clean W(110), Cl atom (in Cl2Mo; bonded to Mo, and to W of the surface; one of 2 alike) of reacted MoOCl4 (split into Cl2Mo (on W), O (on W) and 2 × Cl (on W)), surface coverage 0.88 nm⁻²
functional: RPBE ΔSCF on r²SCAN+rVV10 geometries
remark: not checked against measurements; other products may be lower
core-level Cl 2p3/2 binding-energy shift (relative to Cl bonded to Mo in gaseous MoOCl4, after adding the adsorbate-free surface's work function): -2.00 eV

single Pt atom on freestanding 1T-SnS2 monolayer with one S vacancy in the top S layer, where the adatom comes to rest from above, 2D periodic sheet model with 47 atoms
functional: HSE06+rVV10 on r²SCAN+rVV10 geometries
highest filled level relative to the vacuum (on the atom's side): -7.31 eV
lowest empty level relative to the vacuum (on the atom's side): -4.76 eV

gas-phase reaction SiF4(thf) → SiF4 + THF, thf: tetrahydrofuran
functional: ωB97M(2)//PBE0-D3(BJ)
remark: not checked against measurements
bond dissociation enthalpy at 298 K: 21.9 kJ/mol

amorphous Al2O3 film surface with an areal OH density of 7.2/nm², Mo(CO)6 adsorbed on a full inhibitor layer of pivalic acid (bound by tBuCOOH + OH* → C5H9O2* + H2O; 3.6 per nm²), less one molecule per cell,, slab cell with a surface area of 1.11 nm²
functional: optB88-vdW//r²SCAN+rVV10
remark: not checked against measurements; one patch of a glass that a learned potential made; the slab has a lower form
molecular adsorption energy (negative if bound): -0.70 eV

amorphous TiO2 film surface with an areal OH density of 4.1/nm², reaction [C4H9S]* + TiCl4 → Cl* + [C4H9S]TiCl3 at a full inhibitor layer of butanethiol (bound by BuSH + OH* → C4H9S* + H2O; 2.7 per nm²), slab cell with a surface area of 1.46 nm²
functional: optB88-vdW//r²SCAN+rVV10
remark: not checked against measurements; one patch of a glass that a learned potential made
reaction energy (from the separated reactants to the separated products): 0.44 eV

silicon, Co_i defect, charge +1, spin 1, about Td symmetry, nucleus: Si with 4 Si at 2.36 to 2.39 Å and 1 Co at 2.74 Å, 2.74 Å from the atom with the most spin, mean of 6 alike
functional: PBEsol on HSE06 geometries
net spin on the atom (in its Voronoi cell): 0.011 electrons

w-GaN:Gd with Gd at 33.3% of cation sites, (0001) film, 0% biaxial strain, one Ga32Gd16N48 SQS
functional: DFT (r2SCAN)
remark: the same calculation in r2SCAN+rVV10 missed its lab check
optical permittivity perpendicular to c: 6.23
optical permittivity along c: 6.26

H2 adsorbed on Ru(10-15) precovered with 2.4 (Cp) per nm², 1.69 nm² cell
functional: rev-vdW-DF2
remark: the search may have missed a lower arrangement of the layer
shortest bond from adsorbate H to surface Ru: 1.73 Å
H-H bond length within the adsorbate: 0.94 Å

electron-impact fragmentation of SnF4(PH3) gas into the cation SnF3(PH3)⁺ and the atomic anion F⁻
functional: ωB97M-V//ωB97X-D3(BJ)
remark: not checked against measurements
thermochemical threshold energy at 0 K: 9.04 eV

gaseous Zr(MeCp)2⁻, quartet, anion of: bis(methylcyclopentadienyl)zirconium
functional: B2GP-PLYP-D3(BJ)//ωB97X-D3(BJ)
electronic energy of the doublet relative to the quartet: 0.29 eV

the reaction COH* → OH* + C* on Al/Sc-terminated Al3Sc(111)
functional: optB88-vdW//rev-vdW-DF2
remark: not checked against measurements; an adsorbed atom has sunk below the surface
reaction energy (each species adsorbed separately): -2.39 eV

Sn_Ir in Ir(100) (site depth 1.8 Å)
functional: rev-vdW-DF2
remark: this method missed its lab check on pure metals; the real surface reconstructs, unlike this one
substitution energy (Sn taken from solid α-Sn, Ir returned to solid Ir): 0.72 eV
segregation energy (from the like site 3.8 Å deep, negative if this site is favored): 0.02 eV

vapor-phase oxidative addition (OA) step Co(CO)3 + SiH2Cl2 → CoH(SiHCl2)(CO)3
functional: collision-limit rate theory on ωB97M-V//ωB97X-D3(BJ)
remark: this method missed its lab check on rates; no saddle was found, and the real rate may be far lower; may be far slower at low pressure; a second search found a slower path, over a saddle; the bond is only partly broken in the product
log10 of an upper bound on the rate constant in cm³ molecule⁻¹ s⁻¹ (100 °C, high-pressure limit): -9.5
log10 of an upper bound on the rate constant in cm³ molecule⁻¹ s⁻¹ (200 °C, high-pressure limit): -9.5
log10 of an upper bound on the rate constant in cm³ molecule⁻¹ s⁻¹ (300 °C, high-pressure limit): -9.6
log10 of an upper bound on the rate constant in cm³ molecule⁻¹ s⁻¹ (400 °C, high-pressure limit): -9.8

gas-phase dissociation SiMe3(NHtBu)⁺ → SiMe2(NHtBu)⁺ + CH3
functional: ωB97M-V//ωB97X-D3(BJ)
remark: not checked against measurements
dissociation energy at 0 K: 1.40 eV

gas-phase dissociation NbF5(CO)⁺ (rearranged) → NbF5 + CO⁺
functional: ωB97M-V//ωB97X-D3(BJ)
remark: not checked against measurements
dissociation energy at 0 K: 2.67 eV

electron-impact fragmentation of GeH3(NH2) gas into the cation GeH2(NH2)⁺ and the atomic anion H⁻
functional: B2GP-PLYP-D3(BJ)//ωB97X-D3(BJ)
remark: not checked against measurements
thermochemical threshold energy at 0 K: 9.64 eV

amorphous InGaZnO4 of low density (5.53 g/cm³), Ga atom (bonded to 4 O; 3.59 Å from the defect) at interstitial H (charge -1; as H on metal; nearest metals Zn at 1.7 Å, In at 1.9 Å, Zn at 2.9 Å, In at 2.9 Å and In at 3.4 Å)
functional: DFT (r2SCAN)
remark: such values missed their lab check; a learned potential made the glass; usually not the lowest form at this charge; the sign means little, as η is near 1
quadrupole coupling C_Q of ⁷¹Ga: 13.3 MHz
field-gradient asymmetry η: 0.97

Lu/Ta co-substituted Pca2₁ HfO2 (Lu on 12.5% of cation sites, Ta on 12.5% of cation sites), no applied stress, Hf24Lu4Ta4O64 quasirandom supercell (one configuration), homogeneous reversal via polar-spacer layer interchange
functional: r²SCAN+rVV10
mean travel of the anions relative to the cations: 0.572 Å
effective charge of an anion over its travel: -1.95 e

SnO2 (P42/mnm) doped on the O site at an atomic ratio Cl/(Cl + O) = 1.04% (5.7×10²⁰ cm⁻³), ordered neutral dopants, lattice constants fixed at pristine r2SCAN values, dopant site symmetry mm2, SOC neglected
functional: TASK on r²SCAN geometries
remark: the same calculation in HSE06 missed its lab check; another form is close in energy, and other methods may prefer it
optical effective mass along c (undoped host with as many electrons in rigid bands): 0.317 m_e
optical effective mass perpendicular to c (undoped host with as many electrons in rigid bands): 0.383 m_e

bare monoclinic HfO2(-111), surface O atom (bonded to 2 Hf, and to Hf of the adsorbate; level with the adsorbate-free surface's top heavy atom) beside the adsorbed product of the step Hf(NEtMe)4 → Hf(NEtMe)3* + NEtMe*, coverage 0.76 per nm²
functional: r²SCAN ΔSCF on r²SCAN+rVV10 geometries
remark: its lab check passed, but had no case like this; the product may have lower forms
core-level O 1s binding energy (from the vacuum level of the adsorbate-free surface, calibrated to one measured line): 535.39 eV
core-level O 1s binding-energy shift (relative to the substrate's own line): -0.09 eV
initial-state part of the O 1s shift (relative to the substrate's own line): -0.18 eV
final-state (screening) part of the O 1s shift (relative to the substrate's own line): 0.09 eV

isolated Li⁰–As⁰ atom pair, head-on impact, CM-frame energies, lowest electronic state obtained
functional: scalar-relativistic MP2
remark: not checked against measurements
distance of closest approach (at 1 eV): 1.713 Å
distance of closest approach (at 3 eV): 1.538 Å
distance of closest approach (at 10 eV): 1.213 Å
distance of closest approach (at 30 eV): 0.916 Å
distance of closest approach (at 100 eV): 0.659 Å
distance of closest approach (at 300 eV): 0.4581 Å

the aqueous cleavage of the Si-H bond of SiH(GeH3)2-H (a cluster model of SiGe) by HF, 3 further explicit waters, etchant at 1 mol/L, associative path
functional: r²SCAN-D4/SMD//B3LYP-D4
remark: this method missed its lab check
Gibbs energy of the reactant complex relative to the separated reactants (25 °C): 28.6 kJ/mol
Gibbs energy of the intermediate relative to the separated reactants (adduct, 25 °C): 71.2 kJ/mol
Gibbs energy of the second transition state relative to the separated reactants (Si-H breaks and H transfer, 25 °C): 72.7 kJ/mol
Gibbs energy of the product complex relative to the separated reactants (25 °C): -26.8 kJ/mol

O3 adsorbed on bare InP(110), coverage 0.68 per nm², reacted: split into 3 × O (on In and P), 2 O-O bonds opened
functional: r²SCAN+rVV10
remark: this method missed its lab check; other products may be lower
reactive adsorption energy from the gas (negative if exothermic): -9.93 eV

first transition state in the aqueous cleavage of the B-O bond of B(OH)2-OSi(OH)3 (a cluster model of borosilicate glass) by water (helped by HF), 3 further explicit waters, etchant at 1 mol/L, associative path; at this point: B-O forms
functional: ωB97M-V/SMD//B3LYP-D4
B-O Wiberg bond order (bond to the leaving group): 0.87
intrinsic atomic orbital charge on the central B: 0.92 e
intrinsic atomic orbital charge on the leaving O: -0.88 e
B-O Wiberg bond order (forming bond): 0.30